## K3Ba2RuO6 in C2/m
r2SCAN meta-GGA results
mean atoms-in-molecules (AIM) basin volume for K: 19.9 Å3
mean atoms-in-molecules (AIM) basin volume for Ba: 24.2 Å3
mean atoms-in-molecules (AIM) basin volume for Ru: 10.6 Å3
mean atoms-in-molecules (AIM) basin volume for O: 15.5 Å3

## Na2Mg3F8 in C2/m
r2SCAN meta-GGA results
mean atoms-in-molecules (AIM) basin volume for Na: 8.6 Å3
mean atoms-in-molecules (AIM) basin volume for Mg: 4.5 Å3
mean atoms-in-molecules (AIM) basin volume for F: 16.2 Å3

## La₂Ir₃AuSi₄ (lanthanum iridium gold silicide) in No. 115
r2SCAN meta-GGA results
mean atoms-in-molecules (AIM) basin volume for La: 19.7 Å3
mean atoms-in-molecules (AIM) basin volume for Ir: 23.5 Å3
mean atoms-in-molecules (AIM) basin volume for Au: 21.2 Å3
mean atoms-in-molecules (AIM) basin volume for Si: 12.6 Å3

## RbGdF₄ (rubidium gadolinium fluoride) in No. 123
r2SCAN meta-GGA results
mean atoms-in-molecules (AIM) basin volume for Rb: 24.3 Å3
mean atoms-in-molecules (AIM) basin volume for Gd: 14.3 Å3
mean atoms-in-molecules (AIM) basin volume for F: 14.8 Å3